We ran r2SCAN+U, scaled to measurement on AgMgPS$_{4}$ (No. 33) and found that its E$_{em}$(Mn²⁺) from r²SCAN+U is 1.77 eV.